Simulation summary

- Zr2Ag2Mg3Sn (space group Fmmm): DFT-HSE06 formation energy -0.15 eV/atom
- Ba6InBiSb (space group P-6): DFT-HSE06 (remark: doubtful: it includes the strain energy of another functional's geometry) formation energy -0.77 eV/atom
- A15 Ta3Sn: PET-OMat-S (machine-learned potential) formation energy -0.04 eV/atom
- CaIn2O4 (space group Fd-3m): r2SCAN+D3(BJ) (remark: doubtful: it includes the strain energy of another functional's geometry) formation energy -2.31 eV/atom
- EuLi4P3 (space group P4/mmm): DFT-HSE06 formation energy -0.84 eV/atom
- CaZnV2O7 (space group C2): r2SCAN+D3(BJ)-ATM formation energy -2.62 eV/atom
- Zr8FeCoZn2 (space group I4/mmm): DFT (LDA) (remark: doubtful: it includes the strain energy of another functional's geometry) formation energy -0.20 eV/atom
- La2Cu2Cd (space group Immm): DFT-r2SCAN formation energy -0.24 eV/atom
- WPt7 (space group I4/mmm): DFT-r2SCAN formation energy -0.15 eV/atom
- TaMoW2Co8 (space group P3m1): DFT-PBEsol formation energy -0.10 eV/atom
- MgScAu (space group P-62m): DFT-HSE06 formation energy -0.62 eV/atom
- ordered RbPbP0.5As0.5 (space group P3m1): PET-MAD-S 1.6 (machine-learned potential) formation energy -0.44 eV/atom
- ordered SnS0.4Se0.8Te0.8 (space group P3m1): BEEF-vdW (remark: doubtful: it includes the strain energy of another functional's geometry) formation energy -0.20 eV/atom
- Rb2AgRhF6 (space group Fm-3m): DFT-PBEsol formation energy -2.00 eV/atom
- ordered Hg0.125Mg0.875S0.75Se0.25 (space group P3m1): DFT-PBEsol formation energy -1.20 eV/atom
- Sr2MgO2I2 (space group C2/m): r2SCAN-L (remark: doubtful: it includes the strain energy of another functional's geometry) formation energy -2.41 eV/atom
- MgPb3SnTe5 (space group R3m), 21% unlike-species pairs, R3m ordering: DFT-r2SCAN formation energy -0.54 eV/atom
- ordered W0.5Mo0.5Se2 (space group Cmm2): rev-vdW-DF2 formation energy -0.61 eV/atom
- C32H34N2O2S2 (space group P-1): DFT (LDA) (remark: doubtful: it includes the strain energy of another functional's geometry) formation energy -0.16 eV/atom
- WPt4Ag3 (space group I4/mmm): PET-OMat-S (machine-learned potential) formation energy -0.02 eV/atom
- Mg4CdSnS6 (space group P2/m): BLYP formation energy -1.12 eV/atom
- CaMgCu2P2 (space group P-3m1): DFT-r2SCAN formation energy -0.74 eV/atom
- Mo5Ir (space group Amm2): DFT-PBEsol formation energy 0.18 eV/atom
- CuPb4S2Te3 (space group I4mm): PET-OMat-S (machine-learned potential) formation energy -0.26 eV/atom
- K2Ba2SbBi (space group P4mm): DFT (LDA) formation energy -0.73 eV/atom
- Pb8S5Se3 (space group Cm), Cm order with 42% unlike pairs: DFT-PBEsol formation energy -0.54 eV/atom
- SrCaSCl2 (space group P2/m): DFT-PBEsol (remark: doubtful: it includes the strain energy of another functional's geometry) formation energy -2.36 eV/atom
- ordered In0.75Al0.25P0.5Sb0.5 (space group C2): DFT (LDA) (remark: doubtful: it includes the strain energy of another functional's geometry) formation energy -0.14 eV/atom
- InAsSSe2 (space group P3m1): DFT-HSE06 (remark: doubtful: it includes the strain energy of another functional's geometry) formation energy -0.30 eV/atom
- C2H14F4O5SeZr (space group P-1): r2SCAN+D3(BJ) (remark: doubtful: it includes the strain energy of another functional's geometry) formation energy -1.33 eV/atom
- Ga2CuAgO4 (space group P-6m2): DFT-PBEsol formation energy -1.37 eV/atom
- Rh2Sn3Pb (space group Fmm2): optB86b-vdW formation energy -0.34 eV/atom